thallium barium titanium fluoride Tl2BaTiF8 (P2/m)
functional: DFT-r2SCAN
electron effective mass m*: 17.00 m₀

thallium barium niobium chloride Tl2BaNbCl8 (P2/m)
functional: r2SCAN+rVV10
electron effective mass m*: 2.40 m₀

iron gold oxide FeAuO4 (I41md)
functional: r2SCAN+U
electron effective mass m*: 0.65 m₀

C12H11Cl2HgNOS (P-1)
functional: r2SCAN+rVV10
electron effective mass m*: 2.10 m₀

barium lead chloride BaPb3Cl8 (I4/mmm)
functional: r2SCAN+rVV10
electron effective mass m*: 0.46 m₀

RbKZrBr6 (P-31c)
functional: r2SCAN+rVV10
electron effective mass m*: 14.00 m₀

Ba2OBrF (P3m1)
functional: r2SCAN+rVV10
electron effective mass m*: 0.46 m₀

Cu2SiO3 (Imm2)
functional: DFT-r2SCAN
electron effective mass m*: 0.62 m₀

potassium palladium uranium selenide KPdUSe3 (Cmcm)
functional: r2SCAN+rVV10
electron effective mass m*: 3.00 m₀

CoPO4·H2O (C2/c)
functional: r2SCAN+U
electron effective mass m*: 17.00 m₀

magnesium hafnium tungsten oxide MgHfWO6 (P42nm)
functional: DFT-r2SCAN
electron effective mass m*: 2.30 m₀

Gd3ONSe2 (C2/m)
functional: DFT-r2SCAN
electron effective mass m*: 1.10 m₀

MnCr2Ti3(PO4)6 (P1)
functional: r2SCAN+U
electron effective mass m*: 42.00 m₀

rubidium thulium neptunium sulfide Rb3Tm3NpS8 (R-3m)
functional: r2SCAN+rVV10
electron effective mass m*: 3.50 m₀

KLiWS4 (P21/m)
functional: r2SCAN+rVV10
electron effective mass m*: 1.30 m₀

IrAsBr2 (P3m1)
functional: r2SCAN+rVV10
electron effective mass m*: 0.50 m₀

calcium osmium hydride Ca2OsH6 (Fm-3m)
functional: DFT-r2SCAN
electron effective mass m*: 0.76 m₀

CsBrCl (I4/mmm)
functional: r2SCAN+rVV10
electron effective mass m*: 2.10 m₀

lithium copper cobalt oxide Li2CuCo2O6 (C2/m)
functional: r2SCAN+U
electron effective mass m*: 12.00 m₀

PbBAsO5 (P31)
functional: DFT-r2SCAN
electron effective mass m*: 0.83 m₀

CmH2Br (R-3m)
functional: r2SCAN+rVV10
electron effective mass m*: 5.20 m₀

RbPb2P5O15 (Pc)
functional: DFT-r2SCAN
electron effective mass m*: 1.20 m₀

lithium silver tin chloride LiAgSn2Cl6 (R3)
functional: r2SCAN+rVV10
electron effective mass m*: 1.40 m₀

cesium rubidium zinc phosphide Cs2Rb2ZnP2 (R-3m)
functional: r2SCAN+rVV10
electron effective mass m*: 0.31 m₀